{"formula": "Na2AcAuO2", "sg": "P-3m1", "xc": "r2SCAN", "calculated direct band gap [eV]": 1.96}
{"formula": "CaGa2O(BO3)2", "sg": "R32, #155", "xc": "HSE06", "volume per atom [A^3/atom]": 13.8}
{"formula": "CsAu3Se2", "sg": "P-3m1, #164", "xc": "r2SCAN+rVV10", "formation energy per atom [eV atom⁻¹]": -0.48}
{"formula": "VMnNi2Sb2", "sg": "R3m", "xc": "r2SCAN", "maximum local moment m_max [μ_B]": 3.95, "spontaneous magnetization [T]": 0.69, "magnitude of the spin polarisation of the Fermi-level density of states [%]": 96, "ferromagnetic stabilization energy relative to the lowest competing magnetic order [meV per magnetic atom]": 57}
{"formula": "KI3", "sg": "P4/mmm, #123", "xc": "r2SCAN", "volume per atom [A^3/atom]": 50.2}
{"formula": "Cs2LiAlF6", "sg": "P-3m1, #164", "xc": "PBE", "volume per atom [A^3/atom]": 17.7}
{"formula": "TlTeS2", "sg": "C2", "xc": "PBE", "calculated energy gap [eV]": 0.18}
{"formula": "Fe2Sn3S6", "sg": "P31m, #157", "xc": "r2SCAN", "formation energy per atom [eV atom⁻¹]": -0.42}